{"formula": "PdNiGe₂", "sg": "Pmn2₁", "xc": "LDA", "remark": "doubtful: it includes the strain energy of another functional's geometry", "enthalpy of formation [eV per atom]": -0.4}
{"formula": "HfZr₂N₃(101̄0) slab", "sg": "P3̄m1", "case": "11.1 Å thick", "xc": "PBEsol", "average nearest-neighbor distance [Å]": 2.165, "slab thickness between the outermost nuclei [Å]": 9.792, "shortest nearest-neighbor distance [Å]": 2.028}
{"formula": "Ge₄S₂SeTe", "sg": "Pm", "case": "free-standing 2D crystal, N = 2 layers", "xc": "LDA", "calculated minimum direct band gap [eV]": 0.879}
{"formula": "ordered PbS₀.₅Se₀.₅(112̄0) slab", "sg": "R3̄m", "case": "8.5 Å thick", "xc": "PBEsol", "ionization potential (IP) [eV]": 4.7}
{"formula": "CaMnSi", "sg": "P4/nmm", "case": "(100) surface, 3.9 Å film", "xc": "PBEsol", "E_surf [J/m^2]": 1.3}
{"formula": "Pb4SnS5", "sg": "Immm", "case": "(010) surface, 8.7 Å film", "xc": "LDA", "E_vac − E_CBM [eV]": 3.8}
{"formula": "MoSi2-type Au2Al", "sg": "I4/mmm", "case": "(110) surface, 11.7 Å film", "xc": "LDA", "average nearest-neighbor distance [Å]": 2.708, "slab thickness between the outermost nuclei [Å]": 9.426, "shortest nearest-neighbor distance [Å]": 2.703}
{"formula": "P (elemental phosphorus)", "case": "free-standing 2D crystal", "xc": "HSE06@PBE", "ionization potential (IP) [eV]": 6.7}
{"formula": "InGa₂Al₃As₆", "sg": "P1", "case": "Sb on the As site (SbAs) (site 4 of 6), 1-in-12 replacement", "xc": "PBE0@PBE", "calculated widest band gap in the vicinity of the Fermi level [eV]": 1.860, "calculated energy gap between occupied and unoccupied states [eV]": 1.860}
{"formula": "Si₂C (disilicon carbide)", "sg": "Fd3̄m", "case": "(001) surface, 6.1 Å thick", "xc": "PBE", "density of states N(E) averaged over approximately E_F ± 0.2 eV [states/eV per atom]": 0.355}
{"formula": "ordered Ge₀.₂₅Si₀.₇₅", "sg": "C2/m", "xc": "r²SCAN", "arithmetic mean of the Voigt and Reuss shear moduli [GPa]": 65.98, "VRH Young's modulus [GPa]": 159.4, "isotropic Poisson ratio (VRH)": 0.208, "empirically predicted hardness H_V [GPa]": 9.963, "longitudinal wave velocity of the polycrystalline aggregate [km/s]": 7.546, "aggregate shear-wave velocity V_S [km/s]": 4.583}
{"formula": "21R-carborundum", "xc": "PBEsol", "length of lattice vector a [Å]": 3.079, "unit-cell parameter c [Å]": 52.86, "experiment": "a = 3.073, c = 52.78 Å (21R, 300 K)"}
{"formula": "RuCoNiCu(100) slab", "sg": "I4̄m2", "case": "5.3 Å thick", "xc": "PBEsol", "density of states N(E) averaged over approximately E_F ± 0.2 eV [states/eV per atom]": 1.840}
{"formula": "CoNiSi2", "sg": "P21", "xc": "PBE", "length of lattice vector a [Å]": 4.460, "lattice constant b [Å]": 4.467, "unit-cell parameter c [Å]": 4.469, "volumetric mass density [g/cm^3]": 6.483, "average nearest-neighbor distance [Å]": 2.339, "angle β between the conventional lattice vectors a and c [deg]": 90.29}
{"formula": "B31 nickel monosilicide(110) slab", "case": "4.2 Å thick", "xc": "vdW-DF2", "electron work function [eV]": 4.8, "experiment": "NiSi (Pnma): work function = 4.84 eV"}
{"formula": "rock salt lead monotelluride(110) slab", "case": "18.2 Å thick", "xc": "r2SCAN+rVV10", "E_vac − E_CBM [eV]": 4.0, "experiment": "PbTe (Fm-3m): electron affinity = 4.7 eV"}
{"formula": "alpha-cristobalite germanium(IV) oxide", "xc": "PBE", "enthalpy of formation [eV per atom]": -1.6, "experiment": "GeO2 (phase not stated): formation enthalpy = -128.6 kcal/mol (298 K)"}
{"formula": "chalcopyrite silver gallium disulfide(110) slab", "sg": "I4̄2d", "case": "10.0 Å thick", "xc": "PBEsol", "average nearest-neighbor distance [Å]": 2.300, "slab thickness between the outermost nuclei [Å]": 9.056, "shortest nearest-neighbor distance [Å]": 2.168}
{"formula": "FeCo₂(001) slab", "sg": "Cmcm", "case": "4.1 Å thick", "xc": "MACE-MPA-0 (machine-learned potential)", "E_surf [J/m^2]": 2.0}
{"formula": "wurtzite magnesium monoxide(112̄0) slab", "case": "9.9 Å thick", "xc": "r²SCAN", "remark": "doubtful: it includes the strain energy of another functional's geometry", "E_surf [J/m^2]": 1.6, "experiment": "MgO (phase not stated): surface energy = 1.2 J/m² (single crystal, 77 K, approximate mean effective surface energy to initiate cleavage, pre-cracked and tested at -196 C, double-cantilever beam cleavage)"}
{"formula": "Au", "sg": "Fm-3m", "case": "(001) surface, 8.3 Å film", "xc": "r²SCAN", "remark": "doubtful: it includes the strain energy of another functional's geometry", "E_surf [J/m^2]": 1.1, "experiment": "Au (Fm-3m): mean surface energy = 1.35 J/m² (solid-vapor interface)"}
{"formula": "B27 titanium monosilicide(100) slab", "case": "9.8 Å thick", "xc": "PET-MAD-S 1.6 (machine-learned potential)", "E_surf [J/m^2]": 2.7}
{"formula": "ordered Hf₀.₅Zr₀.₅N", "sg": "P6̄m2", "xc": "PET-MAD-S 1.6 (machine-learned potential)", "elastic stiffness coefficient c44 [GPa]": 148.4, "isotropic Poisson ratio (VRH)": 0.194}
{"formula": "ZrAgGe", "sg": "I4/mmm", "xc": "PBEsol", "atomic volume [Å^3/atom]": 18}